Computed values

[r²SCAN] Ti vacancy in a stack of orthorhombic Hf0.5Zr0.5O2 between TiN(111) electrodes with 5.6 more O per nm², in the electrode's outer plane at interface 1, at a site bonded to 3 N + 3 O, 6.3×10¹³ per cm² (remark: one site in one model): shortest O···O distance across the vacancy site = 3.02 Å